r2SCAN+rVV10 gives hydrophilite (calcium chloride) (remark: without LO-TO splitting) a top zone-centre optical mode of 255 cm^-1.